Mg<sub>3</sub>ZnCd<sub>2</sub>Se<sub>3</sub>Te<sub>3</sub> in #8 was studied in PET-MAD-S 1.6 (machine-learned potential), where its polycrystalline transverse sound velocity equals 1.901 km s⁻¹ and its Θ<sub>D</sub> (elastic) equals 205.1 K.
Y<sub>3</sub>RhAlIn<sub>2</sub>Ge<sub>2</sub> in #40 was studied in PET-OMAD-S (machine-learned potential), where its polycrystalline transverse sound velocity equals 2.677 km s⁻¹ and its Θ<sub>D</sub> (elastic) equals 322.8 K.
Within PBEsol, PdPt5Ge3 in Amm2 is found to have a polycrystalline transverse sound velocity of 1.611 km s⁻¹ and a Θ<sub>D</sub> (elastic) of 219.7 K.
Within PBEsol, AgZnPS<sub>3</sub>O in #1 is found to have a polycrystalline transverse sound velocity of 2.139 km s⁻¹ and a Θ<sub>D</sub> (elastic) of 263.3 K.
Within MACE-MPA-0 (machine-learned potential), PdPt<sub>3</sub>P<sub>2</sub>Te<sub>6</sub> in #12 is found to have a polycrystalline transverse sound velocity of 1.517 km s⁻¹ and a Θ<sub>D</sub> (elastic) of 173.1 K.
Within MACE-MPA-0 (machine-learned potential), Hf<sub>4</sub>Pd<sub>2</sub>Ag<sub>5</sub>Au in #107 is found to have a polycrystalline transverse sound velocity of 1.539 km s⁻¹ and a Θ<sub>D</sub> (elastic) of 196.8 K.
Cu<sub>2</sub>AlGaBr<sub>8</sub> in #5 was studied in PET-OMat-S (machine-learned potential), where its polycrystalline transverse sound velocity equals 1.186 km s⁻¹ and its Θ<sub>D</sub> (elastic) equals 121.8 K.
Within PET-OMat-S (machine-learned potential), Ni6Co5Pt in Pm is found to have a polycrystalline transverse sound velocity of 3.027 km s⁻¹ and a Θ<sub>D</sub> (elastic) of 447.8 K.
Ca<sub>2</sub>MgInO in #123 was studied in SevenNet-0 (machine-learned potential) (remark: doubtful: it relaxed to a cell whose proportions differ from the given one's by over 8%), where its polycrystalline transverse sound velocity equals 2.966 km s⁻¹ and its Θ<sub>D</sub> (elastic) equals 356.4 K.
Fe<sub>2</sub>PtCoNi<sub>5</sub> in #8 was studied in EAM (force field), where its polycrystalline transverse sound velocity equals 2.389 km s⁻¹ and its Θ<sub>D</sub> (elastic) equals 356.7 K.
Within PET-OMat-S (machine-learned potential), Sr2YScAg2S2Se4 in C2/m is found to have a polycrystalline transverse sound velocity of 2.253 km s⁻¹ and a Θ<sub>D</sub> (elastic) of 258.6 K.
Ba<sub>4</sub>Pt<sub>4</sub>In<sub>2</sub>SnPbGe<sub>8</sub> in #107 was studied in MACE-MPA-0 (machine-learned potential), where its polycrystalline transverse sound velocity equals 1.774 km s⁻¹ and its Θ<sub>D</sub> (elastic) equals 204.2 K.